Computed values

| Compound | Space group | System | Theory | Phonon frequency at which cumulative κ_lat reaches 50% of the total [1/cm] | Phonon frequency at which cumulative κ_lat reaches 90% of the total [1/cm] |
|---|---|---|---|---|---|
| Rb6Si2O7 | P2_1/c | temperature: 300 K | r²SCAN | 32 | 170 |
| CdAl2SeS3 | P1 | temperature: 300 K | r²SCAN | 32 | 69 |
| Sr6FeIr2O12 | C2/m | temperature: 300 K | r²SCAN+U | 56 | 166 |
| BaAu2SiSe4 | I222 | at 300 K | r²SCAN+rVV10 | 26 | 71 |
| CuTaO3F | P-1 | temperature: 300 K | r²SCAN | 55 | 212 |
| InAlCr2O6 | R3 | temperature: 600 K | r²SCAN+U | 81 | 260 |
| Ba3Fe2WO9 | P63mc | at 600 K | r²SCAN+U | 52 | 183 |
| SiAsTe3 | R-3 | temperature: 300 K | r²SCAN+rVV10 | 25 | 60 |
| Cu2CdSiTe2Se2 | Fmm2 | temperature: 300 K | r²SCAN+rVV10 | 27 | 66 |
| Mn3Nb6O11 | P-3m1 | temperature: 600 K | r²SCAN+U | 66 | 205 |
| strontium metaniobate (SrNb2O6) | C2/m | temperature: 600 K | r²SCAN | 69 | 502 |
| Sr6Cr9O2S22 | R-3 | temperature: 600 K | r²SCAN | 36 | 117 |
| triclinic bismuth nickelate | - | temperature: 300 K | r²SCAN+U | 42 | 171 |
| Mn2FeCr3O8 | R-3m | temperature: 600 K | r²SCAN+U | 77 | 229 |
| ZnBe2Se3 | Cc | temperature: 600 K | r²SCAN | 51 | 154 |
| V4Co5As5 | I-4 | temperature: 300 K | r²SCAN | 78 | 164 |
| dihafnium silicide (Hf2Si) | I4/mcm | temperature: 600 K | r²SCAN | 86 | 118 |
| molybdenum ferrite (Fe2MoO4) | C2/m | temperature: 300 K | r²SCAN+U | 74 | 153 |
| ZnIrAsO6 | P-31c | temperature: 300 K | r²SCAN | 66 | 168 |
| CaNi2O4 | P2/c | temperature: 300 K | r²SCAN+U | 82 | 219 |
| SrMg2V2O8 | I4_1cd | temperature: 600 K | r²SCAN | 54 | 329 |
| Ba2SrY2Cu2PtO10 | C2/m | at 300 K | r²SCAN | 53 | 230 |
| SrZrTeO6 | P-31c | at 300 K | r²SCAN | 57 | 166 |
| AgAsTeO6 | P-31c | temperature: 600 K | r²SCAN | 157 | 372 |
| CrHfNbO6 | P4_2nm | temperature: 600 K | r²SCAN+U | 73 | 237 |
| r-boron nitride | - | temperature: 300 K | r²SCAN+rVV10 | 347 | 726 |
| BaCa2As2 | P-3m1 | temperature: 300 K | r²SCAN+rVV10 | 49 | 112 |
| Nb2Co2AlSb | I-42d | temperature: 600 K | r²SCAN | 84 | 176 |
| BiCu3Se4 | Pmn2_1 | temperature: 300 K | r²SCAN | 30 | 99 |
| alpha-Gd2NCl3 | - | temperature: 300 K | r²SCAN | 51 | 422 |
| MgCdTe2 | P3m1 | at 300 K | r²SCAN+rVV10 | 28 | 62 |
| CaPt3O6 | Cmmm | temperature: 300 K | r²SCAN | 74 | 168 |